Simulation summary

In_4 adsorbed on pristine CoSi2(111) with an outermost Si-Co-Si trilayer, unreacted adsorbed state by r2SCAN+rVV10 (remark: this method missed its lab check) => heaped or upright form energy, taken relative to the flat-lying form 0.24 eV